Calculated properties

| crystal | space group | method | result |
|---|---|---|---|
| LiAgB<sub>2</sub>Se<sub>4</sub> | I-4, tetragonal | HSE06 hybrid DFT | density 5.106 g/cm³; mean distance to the nearest neighbour 2.207 Å; lattice constant a 5.711 Å; lattice constant c 9.018 Å; mean distance from the Se site to its 2 nearest neighbours 2.076 Å |
| HfTiCu | P4/nmm, tetragonal | r2SCAN meta-GGA | resistivity from phonons at 300 K (in the basal plane) 28.04 μΩ cm; resistivity from phonons at 300 K (along c) 56.08 μΩ cm; electron-phonon coupling constant λ 0.307; electrons' mean free path at 300 K 6.335 nm |